Computed values

Calculations on Cu3Pb in P-6m2 with PBEsol+D3 (remark: doubtful: it includes the strain energy of another functional's geometry) yield a formation energy from the elements of 0.40 eV/atom. Calculations on antiperovskite ZnCo3N with MACE-MPA-0 (machine-learned potential) yield a formation energy from the elements of -0.10 eV/atom. Experimentally, CoSb2 (P21/c) has a formation enthalpy of -13 kcal/mol, or -0.188 eV/atom (single crystal, 298 K). Calculations on cobalt diantimonide in Pa-3 with PET-OMat-S (machine-learned potential) yield a formation energy from the elements of -0.03 eV/atom. With PBEsol, we obtain for TaRuCo2 intermetallic in P4/mmm a formation energy from the elements of -0.23 eV/atom.